{"formula": "La3Bi2Se", "sg": "P-3m1", "xc": "r2SCAN+rVV10", "imaginary part of the dielectric constant due to interband transitions at 0.5 eV": 27, "imaginary part of the dielectric constant due to interband transitions at 0.75 eV": 5.6, "imaginary part of the dielectric constant due to interband transitions at 1 eV": 2.6, "imaginary part of the dielectric constant due to interband transitions at 1.25 eV": 4.2, "imaginary part of the dielectric constant due to interband transitions at 1.5 eV": 5.5, "imaginary part of the dielectric constant due to interband transitions at 2 eV": 9.3}
{"formula": "CaCo2N2", "sg": "I4/mcm", "xc": "r²SCAN", "closest Co–N contact distance [Å]": 1.71, "closest Ca–N contact distance [Å]": 2.95}
{"formula": "Ti4AsSe5", "sg": "C2/m", "xc": "HSE", "computed energy gap [eV]": 0.00}
{"formula": "BaPd(PO4)2", "sg": "R-3", "xc": "r²SCAN", "bulk elastic modulus [GPa]": 69}
{"formula": "NbV14W", "sg": "Cmmm", "xc": "r²SCAN", "remark": "metallic, and in good metals electrons carry most of the heat", "Pugh ratio (K/G)": 3.24, "longitudinal speed of sound [km s⁻¹]": 5.51, "vt [km s⁻¹]": 2.58, "average speed of sound [km s⁻¹]": 2.90, "TD [K]": 359, "lower limit of lattice thermal conductivity [W/mK]": 1.0}
{"formula": "PdAuSnSb", "sg": "P3m1", "xc": "r²SCAN", "closest Pd–Sb contact distance [Å]": 2.77, "closest Pd–Sn contact distance [Å]": 2.77, "closest Pd–Au contact distance [Å]": 2.79}
{"formula": "C6H8N2O", "sg": "P21/c", "xc": "r2SCAN+rVV10 shifted to the HSE06 gap", "lowest photon energy with direct absorption coefficient α_dir ≥ 1 μm⁻¹ [eV]": 4.34, "computed absorption onset relative to the band gap [eV]": 0.07, "lowest photon energy with direct absorption coefficient α_dir ≥ 10 μm⁻¹ [eV]": 4.46, "α_direct at λ = 589 nm [per μm]": 0.00, "photovoltaic efficiency limit of a 0.5 μm film from direct optical transitions [%]": 0.0}
{"formula": "Na2PuSe2S", "sg": "C2/m", "xc": "r²SCAN", "electron m* at 17° relative to the a axis [m_e]": 4.7, "electron effective mass along the b axis [m_e]": 22, "electron effective mass along a direction 17° from the reciprocal axis c* [m_e]": 24}